* orthorhombic Ge2MoPt2Si (space group Pmc2_1): mBEEF density of states within about 0.4 eV of the Fermi level 0.235 states/eV per atom
* TbPtSb (space group F-43m), (110) surface, 4.6 Å film: DFT-r2SCAN (remark: doubtful: the cell isn't fully relaxed) surface energy 1.27 J/m2
* Mo4S5Se2Te, Sb substituting for Se (site 2 of 2) in a sheet, 1 in 8: r2SCAN+rVV10 (remark: doubtful) electron affinity 5.11 eV
* orthorhombic N2SiTi4 (space group Cmcm), O_N, on 1 of 12 sublattice sites: DFT-HSE06 density of states within about 0.4 eV of the Fermi level 0.374 states/eV per atom
* Mg3PdGa (space group Pmmn): HISS+SOC calculated band gap 0.00 eV
* SnGe6Se3Te4 (space group Cm), Cu substituting for Sn, 1 in 4: DFT-HSE06 calculated widest gap near the Fermi level 0.369 eV, calculated gap between filled and empty levels 0.000 eV
* CaPd3Si2 (space group Imm2), As substituting for Si (site 2 of 2), 1 in 12: BEEF-vdW density of states within about 0.4 eV of the Fermi level 0.375 states/eV per atom
* TiPtAl5 (space group P4/mmm), neutral Al vacancy (11-fold site), 28-atom cell: DFT-r2SCAN density of states within about 0.4 eV of the Fermi level 0.415 states/eV per atom
* hexagonal AlC2Ta3 (space group P6_3/mmc), Mo_Ta (3-fold site), on 1 of 24 sublattice sites: r2SCAN+SOC density of states within about 0.4 eV of the Fermi level 0.201 states/eV per atom
* WPd4 (space group I4/m): MS1 density of states within about 0.2 eV of the Fermi level 0.720 states/eV per atom
* tetragonal Sc4Y(110) (space group I4/mmm), thickness t = 7.0 Å: DFT (LDA) (remark: doubtful: it includes the strain energy of another functional's geometry) surface energy 1.18 J/m2
* monoclinic CdHK2Sb (space group P2_1/m): DFT (LDA) calculated smallest direct gap 0.812 eV
* tetragonal ordered AlP0.8Sb0.2(100) (space group I-4), thickness t = 13.3 Å: DFT-HSE06 ionization energy 5.33 eV
* rhombohedral Ge2MgO6Sn (space group R3), Bi_Ge (site 2 of 2), on 1 of 8 sublattice sites: DFT-PBEsol (remark: doubtful) net spin moment of the cell 0.471 μB, largest spin moment on one atom 0.029 μB
* rhombohedral BiBr6CsLi2(11-20) (space group R-3), thickness t = 3.5 Å: DFT-PBEsol calculated smallest direct gap 1.272 eV
* trigonal AgAl5 (space group P3m1), In_Al (site 6 of 10), on 1 of 40 sublattice sites: SCAN+rVV10 density of states within about 0.4 eV of the Fermi level 0.360 states/eV per atom